[rev-vdW-DF2] NH3-covered Ru(10-11), lateral cell area: 0.93 nm²: mean adsorption energy per adsorbate (negative if bound) (1.1 per nm²) = -1.22 eV, mean adsorption energy per adsorbate (negative if bound) (2.2 per nm²) = -1.14 eV, mean adsorption energy per adsorbate (negative if bound) (3.2 per nm²) = -1.06 eV, mean adsorption energy per adsorbate (negative if bound) (4.3 per nm²) = -0.96 eV, mean adsorption energy per adsorbate (negative if bound) (5.4 per nm²) = -0.85 eV, mean adsorption energy per adsorbate (negative if bound) (6.5 per nm²) = -0.76 eV